Simulation summary

Compound & Space group & Case & Method & Result \\
\hline
ordered Sn0.8Ge0.2Te & C2/m & - & DFT (r2SCAN) & lattice constant a 7.700 Å; lattice constant b 4.445 Å; lattice constant c 18.37 Å \\
K6 Mn1 Te4 & P63mc & Ga atom occupying a Mn lattice site, substitution level 1/4 & DFT (r2SCAN) & lattice constant a 11.01 Å; lattice constant c 8.381 Å; mean distance from the doped site to its 4 nearest neighbours 2.818 Å; change in volume per atom 0.272 % \\
Gd1 Pd1 Sb1 & - & (10-10) slab, ≈8-Å-thick layer & DFT (PBEsol) & lattice constant a 4.559 Å; lattice constant b 7.357 Å; mean distance to the nearest neighbour 2.755 Å; height between the outermost atoms 6.646 Å \\
chalcopyrite AgGaS2 & I-42d & Zr substituting for Ga, 10% Zr & DFT (r2SCAN) & lattice constant a 5.745 Å; lattice constant c 10.60 Å; mean distance from the doped site to its 4 nearest neighbours 2.463 Å; change in volume per atom 1.655 % \\
Cd5 Hg1 Mg2 Te8 & Cm & - & DFT (r2SCAN) & lattice constant a 16.02 Å; lattice constant b 9.240 Å; lattice constant c 8.006 Å \\
Ba2 Cl1 N1 & R-3m & O atom occupying a Cl lattice site, 25% O substitution & DFT (r2SCAN) & lattice constant a 4.109 Å; lattice constant c 22.06 Å; mean distance from the doped site to its 6 nearest neighbours 3.112 Å; change in volume per atom -1.792 % \\
As2 Ca6 Ni1 & P-62m & - & DFT (r2SCAN) & lattice constant a 7.904 Å; lattice constant c 4.414 Å \\
stannite copper cadmium germanium selenide & I-42m & Re atom occupying a Cu lattice site, substitution level 1/8 & DFT (r2SCAN) & lattice constant a 5.791 Å; lattice constant c 11.28 Å; mean distance from the doped site to its 4 nearest neighbours 2.376 Å; change in volume per atom 2.395 % \\